N dangling bond (backed by two Si) with S in place of the N near the interface of SiO2 on Si3N4, 6.0 Å deep in a-Si3N4, measured from interface 2
functional: HISS
remark: one site in one model; shallow levels aren't counted
stable charge state at the VBM of amorphous Si3N4: 2 e
stable charge state with the Fermi level at the conduction band minimum of a-Si3N4: 0.00 e